When cubic YP(100) on top of rock-salt MgO(100), fit 2 is calculated with r2SCAN+rVV10 with HSE06 band edges (remark: this method failed a lab check: a barrier's change between two metals on one substrate), the barrier height Φ_Bn is 3.11 eV and the barrier height Φ_Bp is 3.59 eV.
When rhombohedral LiPb(11-20) on top of cubic NaCl(100), fit 2 is calculated with r2SCAN+rVV10 with HSE06 band edges (remark: this method failed a lab check: a barrier's change between two metals on one substrate), the barrier height Φ_Bn is 1.83 eV and the barrier height Φ_Bp is 4.85 eV.
We ran r2SCAN+rVV10 with HSE06 band edges on fcc Ag(100) on top of cubic BaO(100), fit 2 (remark: this method failed a lab check: a barrier's change between two metals on one substrate) and found that its barrier height Φ_Bn is 1.22 eV and its barrier height Φ_Bp is 2.01 eV.
We ran r2SCAN+rVV10 with HSE06 band edges on monolayer PdSe2 on Ti3C2Cl2 (remark: this method failed a lab check: a barrier's change between two contacts, against spectra) and found that its barrier height Φ_Bn is 0.909 eV and its barrier height Φ_Bp is 1.34 eV.
We ran r2SCAN+rVV10 with HSE06 band edges on hexagonal MnAs(10-10) on top of cubic NaBr(100) (remark: this method failed a lab check: a barrier's change between two metals on one substrate) and found that its barrier height Φ_Bn is 2.48 eV and its barrier height Φ_Bp is 2.85 eV.
When Im-3m W(110) on Fm-3m CaF2(111), fit 3 is calculated with r2SCAN+rVV10 with HSE06 band edges (remark: this method failed a lab check: a barrier's change between two metals on one substrate), the barrier height Φ_Bn is 3.26 eV and the barrier height Φ_Bp is 6.23 eV.
We ran r2SCAN+rVV10 with HSE06 band edges on orthorhombic TiGe2(010) on top of c-BN(111)B (remark: this method failed a lab check: a barrier's change between two metals on one substrate) and found that its barrier height Φ_Bn is 3.95 eV and its barrier height Φ_Bp is 1.84 eV.
When fcc Au(111) on top of trigonal La2O3(0001) is calculated with r2SCAN+rVV10 with HSE06 band edges (remark: this method failed a lab check: a barrier's change between two metals on one substrate), the barrier height Φ_Bn is 2.95 eV and the barrier height Φ_Bp is 2.32 eV.